Within PBEsol, the (100) surface of CsK2Au2 (Cmc21) (10.3 Å film) is found to have a surface energy of 0.21 J/m². CoGa2Hf6 (P-62m, hexagonal) was studied in PBEsol, where its density of states within about 0.4 eV of the Fermi level equals 0.981 states/eV per atom. A substitutional Cr impurity at the Lu site (CrLu) in M'-type LuO4Ta (1 out of 4) was studied in PBEsol, where its net spin moment of the cell equals 3 μB. Within PBEsol, a substitutional Pt impurity at the Cu site (PtCu) in delafossite CuLaO2 (1 out of 8) is found to have a net spin moment of the cell of 1 μB and a largest spin moment on one atom of 0.398 μB. Within PBEsol, Br6Hg2KNa (R-3, rhombohedral) (remark: doubtful) is found to have a hole mass (harmonic mean over directions) of 1.594 m_e. A substitutional Tl impurity at the Rb site (TlRb) in F6InLiRb2 (Fm-3m, cubic) (1 out of 8) was studied in LDA, where its calculated widest gap near the Fermi level equals 4.562 eV and its calculated gap between filled and empty levels equals 4.562 eV. Within PBEsol, a neutral Ta-on-Zr antisite in ZrTa2C3 (C2/c) (36-atom cell, from the pure elements) is found to have a formation energy of 0.65 eV. A substitutional Ti impurity at the Sc site (TiSc) (6-fold site) in Al2InSc5 (I4/mcm, tetragonal) (1 out of 20) was studied in r²SCAN, where its density of states within about 0.4 eV of the Fermi level equals 0.920 states/eV per atom. Ag4SeSi2Te5 (Cm, monoclinic) was studied in r2SCAN+D3(BJ), where its formation energy equals -0.06 eV per atom. Within r²SCAN, a substitutional Sn impurity at the Si site (SnSi) in CoNi3Si8 (Fmmm, orthorhombic) (1 out of 16) is found to have a lattice constant a of 7.647 Å, a lattice constant b of 7.652 Å, a lattice constant c of 10.82 Å, a mean distance from the doped site to its 4 nearest neighbours of 2.446 Å and a change in volume per atom of 3.566 %. Within LDA, the (11-20) surface of Sc2Pd3Sn2 (R3m) (9.1 Å film) is found to have a work function of 3.89 eV. Within HSE06+D3(BJ), Fe substituting for Ta in TaMoS4 (R3m) (1 in 4) is found to have a substitution energy of 2.65 eV.